Simulation summary

niobium trialuminide (No. 139), D022, uniaxial [100] tension under a fixed hydrostatic pressure of 8 GPa, all other stress components relaxed, stress and strain taken as increments from the hydrostatic state; r2SCAN (remark: past the first instability in r2SCAN); d_min(Nb–Al) at peak stress (neighbor pairs of the unstrained lattice) 2.73 Å; maximum Nb–Al bond length at peak stress (bonds as defined in the unstrained crystal) 3.03 Å; d_min(Al–Al) at peak stress (neighbor pairs of the unstrained lattice) 2.76 Å; max. Al-Al interatomic distance at max. stress (zero-strain neighbor list) 3.00 Å